According to r2SCAN, tetragonal Ba5In2Bi in I4/mcm has a states at Fermi level with spin-orbit coupling of 0.52 per eV per atom.
According to r2SCAN, Sc3Pt3CuGe2 in P-62m has a states at Fermi level with spin-orbit coupling of 0.46 per eV per atom.
According to r2SCAN, tetragonal Ca2AuGa7 in P-4m2 has a states at Fermi level with spin-orbit coupling of 0.21 per eV per atom.
According to r2SCAN, rhombohedral ZrTa3Fe8 in R3m has a states at Fermi level with spin-orbit coupling of 0.85 per eV per atom and a cohesive energy with spin-orbit coupling of 5.51 eV/atom.
At the r2SCAN level, tetragonal WPd9Zn2 in P4/mmm shows a states at Fermi level with spin-orbit coupling of 0.59 per eV per atom.
According to r2SCAN, tetragonal Sc2Pt4ZnSi3 in P-4m2 has a states at Fermi level with spin-orbit coupling of 0.56 per eV per atom and a cohesive energy with spin-orbit coupling of 5.37 eV/atom.
At the r2SCAN level, orthorhombic HfTi5In7 in Imm2 shows a states at Fermi level with spin-orbit coupling of 0.59 per eV per atom.
At the r2SCAN+rVV10 level, orthorhombic La4SbSe3 in Cmmm shows a states at Fermi level with spin-orbit coupling of 0.49 per eV per atom.
According to r2SCAN+rVV10, hexagonal SrLaPd2Sb2 in P6_3/mmc has a states at Fermi level with spin-orbit coupling of 0.29 per eV per atom.
According to r2SCAN, tetragonal YPtAu2 in I4/mmm has a states at Fermi level with spin-orbit coupling of 0.37 per eV per atom.
According to r2SCAN, monoclinic Ti8CuBi2 in C2/m has a states at Fermi level with spin-orbit coupling of 0.69 per eV per atom.
According to r2SCAN, monoclinic La2IrCu2 in C2/m has a states at Fermi level with spin-orbit coupling of 0.68 per eV per atom and a cohesive energy with spin-orbit coupling of 4.76 eV/atom.
According to r2SCAN, orthorhombic CdMnSnS4 in Imma has a states at Fermi level with spin-orbit coupling of 0.06 per eV per atom.
According to r2SCAN, monoclinic La3IrPt2 in C2/m has a states at Fermi level with spin-orbit coupling of 0.58 per eV per atom and a cohesive energy with spin-orbit coupling of 5.78 eV/atom.
According to r2SCAN, BaCaMg2Sn2 in P-3m1 has a states at Fermi level with spin-orbit coupling of 0.14 per eV per atom.
At the r2SCAN+rVV10 level, monoclinic AgTi2Te4 in P2/m shows a states at Fermi level with spin-orbit coupling of 0.51 per eV per atom.